{"formula": "Ti₄Tl₂O₉", "sg": "C2/m, No. 12", "xc": "HSE", "calculated least direct gap [eV]": 4.14, "calculated band gap with spin-orbit coupling [eV]": 3.91, "density [g/cm³]": 5.71, "energy above competing phases [meV/atom]": -2}
{"formula": "Hf₇Ca₂O₁₆", "sg": "R-3, No. 148", "xc": "HSE", "calculated least direct gap [eV]": 6.01, "calculated band gap with spin-orbit coupling [eV]": 5.98}
{"formula": "MgNa₂SiO₄", "sg": "Pc, No. 7", "xc": "HSE", "calculated least direct gap [eV]": 5.69, "density [g/cm³]": 2.66, "energy above competing phases [meV/atom]": -17}
{"formula": "SrBiO₅N", "sg": "Cmcm, No. 63", "xc": "HSE", "calculated least direct gap [eV]": 3.65, "calculated band gap with spin-orbit coupling [eV]": 3.47}